Simulation summary

- SnO$_{2}$(110) (P4$_{2}$/mnm)/Ag$_{2}$GeS$_{3}$(100) (Cmc2$_{1}$) junction: r2SCAN+rVV10 work of separation 0.428 J m⁻², shortest interatomic distance across the interface 2.42 Å, interface dipole potential step ΔV 0.326 eV
- hexagonal lutetium scandium oxide (LuScO$_{3}$) (P6$_{3}$cm, No. 185): DD-RSH-CAM with spin-orbit coupling calculated E$_{g}$^dir − E$_{g}$ (DD-RSH-CAM) 0.00 eV
- RuO$_{2}$(100) (P4$_{2}$/mnm)/LaRu$_{2}$(110) (Fd$\bar{3}$m) junction: r2SCAN+rVV10 work of separation 4.04 J m⁻², shortest interatomic distance across the interface 1.98 Å, ΔΦ (RuO$_{2}$ relative to LaRu$_{2}$) 3.06 eV
- Au(111) (Fm$\bar{3}$m)/Ag$_{3}$Sn(100) (Pmmn) junction, coincidence cell 3: r2SCAN+rVV10 work of separation 2.04 J m⁻², shortest interatomic distance across the interface 2.67 Å, ΔΦ (Au relative to Ag$_{3}$Sn) 0.720 eV
- PrIr3Ga2 (P6/mmm, hexagonal): DFT-r2SCAN volume 17.5 A^3/atom
- interface of InAsP (P fraction 0.5625) with In$_{0.875}$Ga$_{0.125}$As$_{0.125}$P$_{0.875}$, pseudomorphic on InP(001): HSE06 with spin–orbit coupling band offset CBM(In$_{0.875}$Ga$_{0.125}$As$_{0.125}$P$_{0.875}$) − CBM(InAs$_{0.4375}$P$_{0.5625}$) 0.155 eV, band offset VBM(InAs$_{0.4375}$P$_{0.5625}$) − VBM(In$_{0.875}$Ga$_{0.125}$As$_{0.125}$P$_{0.875}$) 0.188 eV, calculated bandgap of InAs$_{0.4375}$P$_{0.5625}$ 0.896 eV, calculated bandgap of In$_{0.875}$Ga$_{0.125}$As$_{0.125}$P$_{0.875}$ 1.24 eV
- Y$_{3}$Ge$_{4}$(001) (Cmcm)/AlN(11$\bar{2}$0) (P6$_{3}$mc) junction: r2SCAN+rVV10 (remark: this method failed a lab check: work of separation) work of separation 1.69 J m⁻²
- R-3c Al2O3(0001) on P3121 AlAsO4(0001), fit 2: r2SCAN+rVV10 with HSE06 band edges band offset VBM(Al$_{2}$O$_{3}$) − VBM(AlAsO$_{4}$) 0.620 eV, band offset CBM(Al$_{2}$O$_{3}$) − CBM(AlAsO$_{4}$) 2.58 eV
- F-43m ZnTe(110) on R-3m SrCN2(11-20): r2SCAN+rVV10 with HSE06 band edges band offset VBM(ZnTe) − VBM(SrCN$_{2}$) 1.52 eV, band offset CBM(ZnTe) − CBM(SrCN$_{2}$) -0.853 eV
- Fddd TiGe2(010) on Fm-3m PbS(111): r2SCAN+rVV10 shortest interatomic distance across the interface 3.02 Å, interface dipole potential step ΔV 0.698 eV
- P21/c La2SiO5(100) on Pmc21 ScAlN2(110) [wurtzite (10-10)]: r2SCAN+rVV10 with HSE06 band edges band offset VBM(La$_{2}$SiO$_{5}$) − VBM(ScAlN$_{2}$) -1.68 eV, band offset CBM(La$_{2}$SiO$_{5}$) − CBM(ScAlN$_{2}$) 0.354 eV
- interface of In$_{0.6875}$Al$_{0.1875}$Ga$_{0.125}$As with InAlAs (In fraction 0.5625), pseudomorphic on InP(001): HSE06 with spin–orbit coupling band offset CBM(In$_{0.5625}$Al$_{0.4375}$As) − CBM(In$_{0.6875}$Al$_{0.1875}$Ga$_{0.125}$As) 0.328 eV, band offset VBM(In$_{0.6875}$Al$_{0.1875}$Ga$_{0.125}$As) − VBM(In$_{0.5625}$Al$_{0.4375}$As) 0.170 eV, calculated bandgap of In$_{0.6875}$Al$_{0.1875}$Ga$_{0.125}$As 0.794 eV, calculated bandgap of In$_{0.5625}$Al$_{0.4375}$As 1.29 eV